DFT results

a single Ru adatom on TiN(111), with a full layer of F in the places of the next N | r²SCAN+rVV10 (remark: an idealized termination) | shortest distance to an F atom at the most stable adsorption site 2.10 angstrom | adatom height at the lowest-energy site, relative to the outermost atom of the clean surface 0.58 angstrom | Bader charge at the preferred adsorption site -0.05 e | absolute value of the Hirshfeld-projected spin moment on the adatom, most stable site 0.00 μ_B